{"formula": "HgZnS2", "sg": "P2", "case": "+1.2% uniaxial strain along [001]", "xc": "PBE", "electron band mass [m_0]": 0.12}
{"formula": "ReBC", "sg": "P6_3mc, no. 186", "xc": "PET-OMat-S (machine-learned potential)", "E_form [eV per atom]": 0.21}
{"formula": "CsCl-type LaHg", "case": "+3% (001) biaxial strain", "xc": "PBEsol+SOC", "remark": "doubtful", "ΔE vs. the undeformed cell [meV per atom]": 5.188}
{"formula": "HfTiSe4", "sg": "P-4m2", "xc": "PBE", "remark": "without LO-TO splitting", "ω_max(Γ) [cm^-1]": 227}